r2SCAN gives MnTi3B4 (Pmmm) an elastic constant C44 of 136 GPa, an elastic constant C55 of 161 GPa and an elastic constant C66 of 231 GPa.
r2SCAN gives Co3MgLa6 (Cmc21) a V_zz at the Mg nucleus of -1.62 ×10²¹ V/m², an EFG asymmetry parameter η at the Mg site of 0.05, a modulus of the magnesium nuclear quadrupole coupling e²Qq/h of 7.78 MHz and a highest zero-field quadrupole resonance frequency of the Mg nuclei of 2.33 MHz.
r2SCAN gives InSc2S (R3m) a partial DOS of Sc 3d states at E_F per eV and Sc atom of 0.71, a partial DOS of In 5s states at E_F per eV and In atom of 0.036, a partial DOS of In 5p states at E_F per eV and In atom of 0.22 and a partial DOS of S 3p states at E_F per eV and S atom of 0.024.
HSE06 gives TiLaRbS4 (P21/m) a calculated VBM–CBM gap of 3.13 eV.
r2SCAN predicts that InAgCuCa (F-43m) has a plasma frequency ω_p of 6.49 eV, a r.m.s. Fermi speed of 8.84 ×10⁵ m/s and a bulk resistivity × electron mean free path of 10.9 ×10⁻¹⁶ Ω m².
r2SCAN gives ThIn (Pbcm) an occupation n_5p per In atom of 2.0 and an E_F-referenced center of mass of the occupied In 5p partial DOS of -1.77 eV.
r2SCAN predicts that NiFe3 (P4/mmm) has a CIELAB lightness L* of 81, a color coordinate a* of -2, a b* value of 2 and a colour coordinate C* (CIELAB) of 2.
r2SCAN+rVV10 gives La3AlVSe7 (P63) a hole effective mass in the ab plane of 9.1 mₑ and a m*_h,∥c of 1.3 mₑ.
r2SCAN predicts that SnGa3Pt2Sc2 (Cm) (remark: metallic, and in good metals electrons carry most of the heat) has a K/μ of 2.24, a longitudinal acoustic velocity of 4.61 km s⁻¹, a transverse speed of sound of 2.44 km s⁻¹, an average sound velocity of 2.73 km s⁻¹, a T_Debye of 311 K and a minimum lattice thermal conductivity of 0.78 W/(m K).
HSE06 predicts that LiN2H6Cl (C2/c) has a calculated smallest direct gap of 5.46 eV and a calculated electronic band gap E_g with SOC included of 5.33 eV.
r2SCAN+U+rVV10 predicts that MnNa5I8 (Cmmm) has an effective valence band density of states (300 K) of 3.6e+20 cm^-3, a splitting between the top valence band and the next same-spin band of 0.13 eV and a splitting between the highest spin-up and highest spin-down valence states of 0.18 eV.
r2SCAN gives Zn3IrMg2 (R-3m) a V_zz at the Mg nucleus of 1.30 ×10²¹ V/m², an EFG asymmetry parameter η at the Mg site of 0.00, a modulus of the magnesium nuclear quadrupole coupling e²Qq/h of 6.27 MHz, a highest zero-field quadrupole resonance frequency of the Mg nuclei of 1.88 MHz, a V_zz at the Zn nucleus of -10.8 ×10²¹ V/m² and an EFG asymmetry parameter η at the Zn site of 0.12.